Computed values

MgO (Fm-3m), Al on Mg's site next to Ti on Mg's site, charge 0, spin 3/2, about C2v symmetry, nucleus: Al with 6 O at 1.91 to 1.99 Å, part of the defect, 3.0 Å from the atom with the most spin | DD-PBE0 on HSE06 geometries | e²qQ/h of ²⁷Al 2.70 MHz | Voronoi spin population of the atom 0.011 electrons
Sb segregant at the Al-terminated Cu(111)/α-Al2O3(0001) coincidence interface, optimal segregation site, A = 0.72 nm² per solute, coincidence lattice of 13:4 surface meshes, azimuthal rotation 13.9°, Al2O3 strained by -4.2% and -4.2% | r2SCAN meta-GGA (remark: an idealized interface, with no sites tried inside the Al2O3) | r_min(Sb–Cu) measured from the solute 2.63 Å | r_min(Sb–O) measured from the solute 3.46 Å | r_min(Sb–Al) measured from the solute 3.58 Å | Sb solute charge from Bader analysis 0.13 e | Voronoi atomic volume of segregated Sb 16.0 Å^3
amorphous indium zinc oxide with an atomic In:Zn ratio of 1:5, O atom (bonded to 2 In and 3 Zn; 2.96 Å from the defect) at interstitial H (charge -1; as H on metal; nearest metals In at 1.8 Å, Zn at 2.7 Å, In at 2.8 Å, Zn at 2.9 Å and Zn at 2.9 Å) | HSE06 on r2SCAN geometries (remark: such values missed their lab check; a learned potential made the glass; usually not the lowest form at this charge; includes a lasting rearrangement of the glass) | oxygen-17 quadrupolar coupling C_Q 1.99 MHz
otherwise adsorbate-free AlSb(110) surface, reaction AsH3(g) + CH3* → AsH2* + CH4(g) (exchange with a surface group; the molecule's H atom bonds to the surface group's C atom, and the rest of the molecule stays on the surface) at a surface Al atom, H* on an Sb next to the site, 1.61 nm² cell | r2SCAN+rVV10 (remark: not checked against measurements) | barrier height referenced to the adsorbed state 0.99 eV | transition-state energy relative to the separated reactants 0.11 eV | Eb,rev referenced to the adsorbed products 1.12 eV
Pca2_1 Hf0.5Zr0.5O2(111) ferroelectric capacitor with Ir(111) electrodes under short-circuit boundary conditions, 6 cation planes thick, ordered alloy, fcc Ir strained to fit the film, abrupt single-domain model, polarization counted from cubic fluorite, with 1/2 O removed and 1/2 F added for each outermost cation at its top interface, polarized away from the top interface | PBEsol on r2SCAN+rVV10 geometries (remark: not checked against measurements) | E⊥ in the film (normal to the film plane, negative if opposing P) 2.7 MV/cm
2H-tungsten diselenide, Nb(W)–Va(Se), 2H phase, at the experimental lattice parameters, q = -1 | r2SCAN meta-GGA (remark: such values missed their lab check, which had only other elements) | initial-state chemical shift of the Se 3d binding energy with respect to the defect-free host, averaged over 2 atoms located 4.1 Å from the center of the defect -0.33 eV | initial-state chemical shift of the W 4f binding energy with respect to the defect-free host, averaged over 2 atoms located 4.2 Å from the center of the defect -0.42 eV
(0001) face of beta-Si3N4 carrying 6.0 NH2 sites and 6.0 NH sites per nm², band of the N-H stretch of hydrogen-bonded NH2 bonded to Si (the higher in wavenumber of 2 such; one mode per cell) at the reacting site after the step N-HfCl(NH2)2* + NH3 → N-Hf(NH2)3* + HCl (earlier: HfCl4 binds at N-H and loses Cl as HCl, then NH3 replaces the grafted group's Cl with NH2, releasing HCl (twice)), slab model with a cell area of 1.5 nm² | DFT (PBEsol) (remark: not checked against measurements; the product may have lower forms; rough, from few k-points) | infrared intensity per cell, sum of the two in-plane polarizations 1100 km/mol
amorphous Ga-Zn oxide (Ga:Zn = 5:1), Zn atom (bonded to 5 O; to 4 O without the defect; 3.30 Å from the defect) at interstitial H (charge +1; as a hydroxyl; nearest metals Ga at 2.4 Å, Zn at 2.5 Å, Ga at 3.0 Å, Ga at 3.1 Å and Ga at 3.2 Å) | r2SCAN meta-GGA (remark: not checked against measurements; a learned potential made the glass; without the cell's charged background, about 0.2 eV higher per unit of positive charge; with the core hole its sign may differ) | initial-state Zn 1s core-level binding energy shift relative to the Zn average in the defect-free film 0.24 eV | Zn 1s BE shift (initial state only, same atom, defective minus pristine) -0.20 eV
N penetration into Mo(100), initial state: most stable subsurface site down to 2.15 Å, final state: most stable site 2.15–4.3 Å deep, moving atom: the most weakly adsorbed of 8 N per cell (10.1 nm⁻²), others remain adsorbed | r2SCAN+rVV10 on rescaled rev-vdW-DF2 geometries (remark: not checked against measurements) | overall activation energy (no ZPE) 2.04 eV
a-In–Ga–Zn–O with cation ratio In:Ga:Zn = 1:3:6, O atom (bonded to 2 Ga and 1 Zn; 3.93 Å from the defect) at an O vacancy (charge +2; the missing O was bonded to 1 Ga and 2 Zn; nearest metals Zn at 2.3 Å, Zn at 2.4 Å, Ga at 2.5 Å, Zn at 2.9 Å and Ga at 3.0 Å) | r2SCAN meta-GGA (remark: not checked against measurements; a learned potential made the glass; without the cell's charged background, about 0.2 eV higher per unit of positive charge; with the core hole its sign may differ) | initial-state O 1s core-level binding energy shift relative to the O average in the defect-free film 0.00 eV | O 1s BE shift (initial state only, same atom, defective minus pristine) 0.02 eV
F-covered monoclinic HfO2(-111), 18.3 F atoms/nm², reaction Hf* + 4 F* + 2 N2H4(g) → Hf vacancy + HfF4(N2H4)2(g) at a top Hf atom (originally bonded to 6 F; already out on the surface, 6.3 Å from its lattice site), with surface reconstruction, 1.31 nm² surface cell | ωB97M-V//r2SCAN+rVV10 (remark: not checked against measurements; the surface has many rebuilt forms, and lower ones may exist; the surface is metastable, as it has a lower form) | overall energy of reaction per atom etched 0.28 eV
amorphous indium gallium oxide with an atomic In:Ga ratio of 3:1, O atom (bonded to 2 In and 1 Ga; 3.52 Å from the defect) at interstitial H (charge -1; as H on metal; nearest metals Ga at 1.6 Å, In at 2.4 Å, In at 3.1 Å, In at 3.3 Å and Ga at 3.6 Å) | LAK on r2SCAN geometries (remark: such values missed their lab check; a learned potential made the glass; usually not the lowest form at this charge; includes a lasting rearrangement of the glass; the sign means little, as η is near 1) | oxygen-17 quadrupolar coupling C_Q -4.02 MHz
excess W atom in non-crystalline Zr2Al2O7, q = +3, ensemble mean over amorphous models, lowest-energy site in each | r2SCAN meta-GGA (remark: this method missed its lab check; a learned potential made the glass) | first-neighbour distance of the W atom 1.93 Å
cubic yttria (Ia-3), Ca(Y)–F(O), charge +1, spin 1/2, on the Y site with 6 O at a mean 2.28 Å, about C1 symmetry, nucleus: Y with 6 O at 2.22 to 2.31 Å, 2.31 Å from the atom with the most spin | HSE06 hybrid DFT | Voronoi spin population of the atom -0.011 electrons | l = 0 projected spin population in the atom's PAW sphere -0.002 electrons | atomic p spin population ρp (PAW sphere) -0.006 electrons | d-orbital spin population in the atom's PAW sphere -0.013 electrons
clean (110)-oriented tungsten surface, one impact of a neutral 25 eV Kr atom, perpendicular impact, aimed 0.87 Å laterally from a surface W at the very top and 0.84 Å from a deeper W 2.1 Å beneath the top, 0 K slab, at the instant of greatest force on the projectile | RPBE on r2SCAN geometries (remark: not checked against measurements; one trajectory, not a mean) | potential energy change ΔE_pot from the resting slab and far-off projectile 15.89 eV
transition state for the abstraction channel leading to Nb(CH2)(CH3)2Cl2 + H2O in the gas-phase reaction of Nb(CH3)3Cl2 with OH, via the spin-doublet route | ωB97X-D3(BJ) | r_C–H (breaking bond) 1.20 Å | Mayer bond order of the breaking C–H bond 0.68 | length of the forming O–H bond 1.37 Å | Mayer bond index for the forming O-H bond 0.32
reactant complex of the gas-phase abstraction Ru(CH2CHCHCH2)(PhEt) + Br → Ru(cyclo[C(CH2CH2)CHCHCHCHCH])(CH2CHCHCH2) + HBr, doublet; PhEt: ethylbenzene | ωB97X-D3(BJ) | S_rel (298 K, 1 bar, separated reactants as zero) -97.7 J/(mol K) | bond length d_Ru–Br of the additional bond between the two reacting species 2.47 Å | Mayer bond index of the additional Ru–Br bond joining the two reactants 0.78 | Hirshfeld charge of the first reactant fragment 0.37 e | fragment spin population of reactant 1 0.93
Cu(hfac)2 adsorbed on Al/Cu-terminated θ-CuAl2(101), hfac: hexafluoroacetylacetonate | rev-vdW-DF2 (remark: this method missed its lab check; a bond is so stretched that an adsorbate may be little more than its pieces; some starts fell apart, so it may be short-lived) | Ead (negative = bound) -3.84 eV | formation energy E_f with respect to solid copper and gaseous H2O, CH4, HF and H2 16.71 eV
Ta2N (P-3m1), free-standing 0.49 nm thick (0001) film, 3 atomic layers, both faces Ta-terminated and cut 1.26 Å above the next N layer | r2SCAN meta-GGA | relaxed interlayer distance between layers 1 and 2 from the top 1.177 Å | relaxed interlayer distance between layers 2 and 3 from the top 1.177 Å
an extra K atom in amorphous TaC, relaxed from the largest voids, mean over sites | PBEsol on r2SCAN geometries (remark: the same calculation in r2SCAN missed its lab check; a learned potential made the glass; an estimate, as the glass settled further at some sites; the glass settled further at some sites; other atoms move most in some hops; single hops understate the barrier to diffusion) | dissolution energy at the saddle point of the lowest-barrier hop, relative to bulk K 4.35 eV
amorphous GeS2, one Cl2 molecule | transition-state theory on PBE0-D3(BJ) on r2SCAN+rVV10 geometries (remark: not checked against measurements; a learned potential made the glass; for the intact gas, which may also react with the glass; uncertain by an order of magnitude or more; a real film may be far more permeable; in some cells the gas reacts beyond the saddle, or the barrier is only a lower bound for its path, or one of the path's saddles is unconfirmed, so the barrier may be too low) | median log10 gas permeability over 5 cells (mol·m⁻¹·s⁻¹·Pa⁻¹, dilute limit, 200 °C) -21.8 | median log10 gas permeability over 5 cells (mol·m⁻¹·s⁻¹·Pa⁻¹, dilute limit, 400 °C) -20.0
amorphous-phase Si2N2O, reaction Si-N + H2S → Si-SH + H-N of one molecule with one Si-N bond, with the molecule beside the bond before reaction, for one typical 1.73 Å Si–N bond, attacked Si bonded to 1 O and 3 N, leaving N to 3 Si at 108° and 111° to the bond | r2SCAN+rVV10 (remark: a learned potential made the glass) | Bader effective charge of the Si being attacked 3.15 e | leaving N Bader charge -2.32 e | AIM charge on the sulfur atom from the reactant molecule 0.00 e | partial charge (Bader) on the transferred H 0.02 e
bare TiN(100), surface Ti atom (bonded to 5 N, and to I of the adsorbate; 0.1 Å below the adsorbate-free surface's top heavy atom; one of 2 alike) beside the adsorbed product of the step SiH2I2 → SiH2I* + I*, coverage 0.86 per nm² | r2SCAN on r2SCAN+rVV10 geometries (remark: the program warned about the relaxation's electronic state; the product may have lower forms) | net Bader charge of the titanium atom in the ground state 1.85 e | net Bader charge of the core-ionized titanium atom, core-hole charge included 1.47 e | initial-state ΔBE(Ti 2p3/2) range across like atoms (max − min) 0.13 eV
Si (silicon), Ca(i), charge 0, spin 1, about C3v symmetry, nucleus: Si with 4 Si at 2.34 to 2.49 Å and 1 Ca at 2.82 Å, 2.82 Å from the atom with the most spin, mean of 3 alike | r2SCAN on HSE06 geometries (remark: probably depends on the cell's size) | Voronoi spin population of the atom 0.051 electrons